First-principles data

| formula | space group | system | method | remark | result |
|---|---|---|---|---|---|
| YHfCu | Cmcm, no. 63 | - | r²SCAN | - | volume 21.4 Å³ per atom |
| Hf₂FePtBi₂ | I4̄2d, no. 122 | - | r²SCAN | - | mean Bader charge (Hf) 1.57 e; mean Bader charge (Fe) -0.87 e; mean Bader charge (Pt) -1.68 e; mean Bader charge (Bi) -0.29 e |
| La₈As₄Se₃S | R3̄m, no. 166 | - | r2SCAN+rVV10 | - | elastic constant (C11) 130 GPa; elastic constant (C12) 39.9 GPa; elastic constant (C13) 56.1 GPa; elastic constant (C33) 108 GPa; elastic constant (C44) 61.0 GPa; elastic constant (C14) -23.7 GPa |
| Mn₂Fe₅Al | I4/mmm, no. 139 | - | r²SCAN | - | mean Bader basin volume (Mn) 12.4 Å³; mean Bader basin volume (Fe) 13.4 Å³; mean Bader basin volume (Al) 7.7 Å³ |
| Ta₂PtTe₇ | C2/m, no. 12 | - | HSE | - | computed band gap with spin-orbit coupling 0.00 eV |
| W₂NCl₈ | P1̄, no. 2 | - | r2SCAN+U+rVV10 | - | shear modulus 9.1 GPa; Young's modulus 22.7 GPa; Poisson ratio 0.24; density 4.12 g/cm³; hydrostatic bulk modulus 12.3 GPa; universal anisotropy index 2.8 |
| ZrFeCoSn | F-43m | - | r²SCAN | - | mean Bader basin volume (Zr) 13.7 Å³; mean Bader basin volume (Fe) 14.7 Å³; mean Bader basin volume (Co) 14.7 Å³; mean Bader basin volume (Sn) 19.4 Å³ |
| PdCu₆Au | P4/mmm, no. 123 | - | r²SCAN | - | plasma frequency 6.49 eV; rms Fermi velocity 9.25 ×10⁵ m/s; resistivity times mean free path 11.4 ×10⁻¹⁶ Ω m²; lowest plasma frequency 6.36 eV; highest plasma frequency 6.55 eV; resistivity times mean free path along best axis 11.2 ×10⁻¹⁶ Ω m² |
| Ca₃FeAlZr₂SiO₁₂ | I4̄2d, no. 122 | - | r2SCAN+U | - | formation energy -3.34 eV per atom |
| CoSb₃(PO₄)₆ | P1, no. 1 | 121Sb Mössbauer spectrum | r²SCAN | - | mean isomer shift against InSb 10.04 mm/s |
| Y4Pt3Sn | Pmm2 | - | r²SCAN | - | states at the Fermi level per eV per atom of its element (Y 4d) 0.87; states at the Fermi level per eV per atom of its element (Pt 5d) 0.14; states at the Fermi level per eV per atom of its element (Sn 5s) 0.026; states at the Fermi level per eV per atom of its element (Sn 5p) 0.62 |
| SrCuSb | I4₁md, no. 109 | - | r2SCAN+rVV10 | - | mean Bader charge (Sr) 1.41 e; mean Bader charge (Cu) -0.30 e; mean Bader charge (Sb) -1.11 e |
| Sb4S3 | R-3m | - | r2SCAN+rVV10 | - | interband ε2 (0.5 eV) 16; interband ε2 (0.75 eV) 7.7; interband ε2 (1 eV) 11; interband ε2 (1.25 eV) 9.5; interband ε2 (1.5 eV) 12; interband ε2 (2 eV) 19 |
| AmIBr | Pnma, no. 62 | - | r2SCAN+rVV10 | - | electron density of states mass 0.31 m_e; effective density of conduction states at 300 K 4.2e+18 per cm³; distance to the next conduction band of its spin 0.56 eV; distance to the conduction bottom of the other spin 0.49 eV; hole mass 30 m_e; hole density of states mass 14 m_e |
| V₆ZnGa | Amm2, no. 38 | - | r²SCAN | - | shear modulus 63.2 GPa; Young's modulus 167 GPa; Poisson ratio 0.32; density 6.78 g/cm³; hydrostatic bulk modulus 151 GPa; universal anisotropy index 0.43 |
| Tm₅NiPb₃ | P6₃/mcm, no. 193 | - | r²SCAN | 4f levels left out | computed band gap 0.00 eV |